Calculated properties

| crystal | space group | case | theory | result |
|---|---|---|---|---|
| orthorhombic Zr₃N₄ | - | holes | HSE06 + SOC | peak thermoelectric power factor per relaxation time at room temperature 3.8 ×10¹⁰ W/(m K² s); peak thermoelectric power factor per relaxation time at 600 K 12 ×10¹⁰ W/(m K² s); peak thermoelectric power factor per relaxation time at 900 K 21 ×10¹⁰ W/(m K² s) |
| rhombohedral K₄HgP₂ (potassium mercury phosphide) | R3̄m | - | r²SCAN+rVV10 and r²SCAN | position of the strongest infrared absorption band 330 cm⁻¹; intensity of the strongest infrared line 675 km/mol; total intensity of the IR-active modes 1332 km/mol; frequency of the highest polar LO mode 365 cm⁻¹ |